Calculated properties

Fr4HgAsP in #11
functional: B3LYP
remark: doubtful: it includes the strain energy of another functional's geometry
energy relative to the composition-weighted average of Fr4HgP2 and Fr4HgAs2 in their R-3m forms: 0.314 meV atom⁻¹